Relaxed structures from a DFT study of the reaction HI* → H* + I* on Si-terminated NbSi2(10-12) precovered with 7.8 F per nm²

They can include metastable forms and reference structures, such as a clean host or a free molecule. Learned potentials proposed many of the starting structures, and made any amorphous part.

A slab (F12Nb27Si60), relaxed in rev-vdW-DF2 with the first 45 atoms held:
99
Lattice="14.3393 0 0 -4.658 10.7008 0 0 0 25" pbc="T T F"
Si 10.837 1.617 6
Si 6.56 2.243 6.037
Si -0.275 5.184 6
Si 9.787 5.81 6.037
Si 2.952 8.751 6
Si -1.325 9.377 6.037
Si 13.782 0.504 6.487
Si 2.67 4.071 6.487
Si 5.897 7.638 6.487
Nb 8.364 0.541 6.881
Si 4.105 1.081 6.863
Nb 11.592 4.108 6.881
Si 7.332 4.648 6.863
Nb 0.479 7.674 6.881
Si 10.559 8.215 6.863
Nb 0.284 2.986 7.313
Nb 3.511 6.553 7.313
Nb 6.738 10.12 7.313
Nb 1.702 0.082 7.744
Nb 4.929 3.648 7.744
Nb 8.156 7.215 7.744
Si 9.119 3.031 7.763
Si -1.993 6.598 7.763
Si 1.234 10.165 7.763
Si 12.238 1.901 8.138
Si 1.126 5.468 8.138
Si 4.353 9.035 8.138
Si 6.803 2.023 8.588
Si 2.526 2.649 8.626
Si 10.03 5.59 8.588
Si 5.753 6.216 8.626
Si -1.082 9.157 8.588
Si 8.981 9.783 8.626
Si 9.748 0.911 9.076
Si -1.364 4.478 9.076
Si 1.863 8.045 9.076
Nb 4.331 0.947 9.47
Si 0.071 1.487 9.451
Nb 7.558 4.514 9.47
Si 3.298 5.054 9.451
Nb 10.785 8.081 9.47
Si 6.525 8.621 9.451
Nb 10.589 3.393 9.901
Nb -0.523 6.96 9.901
Nb 2.704 10.526 9.901
Nb 11.995 0.482 10.247
Si 5.094 3.422 10.318
Nb 0.888 4.042 10.292
Si 8.312 7.008 10.339
Nb 4.139 7.648 10.335
Si -2.774 10.584 10.353
Si 8.223 2.287 10.697
Si 11.447 5.853 10.705
Si 0.314 9.445 10.713
Si 4.957 10.21 11.147
Si 12.833 3.066 11.244
Si 1.732 6.643 11.229
Si 9.179 9.564 11.202
Si 2.726 2.405 11.277
Si 5.905 6.015 11.336
Si -2.178 8.495 11.727
Si 5.614 1.342 11.816
Si 8.955 4.892 11.76
Nb 0.249 1.331 11.996
Nb 3.492 4.892 11.991
Nb 6.763 8.546 11.986
Si 10.456 1.882 12.139
Si -0.698 5.43 12.079
Si 2.467 9.005 12.055
Nb 6.604 3.748 12.364
Nb 9.809 7.367 12.423
Nb 3.367 0.173 12.527
Si 12.227 0.347 12.844
Nb 7.981 0.807 12.793
Nb 0.115 7.997 12.845
Si 1.142 4.111 12.931
Nb 11.203 4.389 12.865
Si 4.418 7.867 13.024
Si 7.439 6.337 13.228
Si -3.73 9.96 13.328
Si 4.314 3.006 13.448
Si 8.862 3.093 13.524
Si -2.224 6.705 13.474
Si 1.16 10.333 13.642
Si 5.387 10.223 13.835
Si -0.299 2.574 14.119
Si 2.994 6.191 14.109
F 3.507 1.772 14.275
F 9.749 8.863 14.302
F 1.525 7.001 14.431
F -2.41 10.055 14.424
F 12.588 3.385 14.464
F 5.467 3.294 14.63
F 9.787 3.9 14.705
F -1.289 7.478 14.671
F 7.111 6.034 14.797
F 5.791 9.906 15.38
F 0.124 2.259 15.634
F 3.366 5.857 15.632
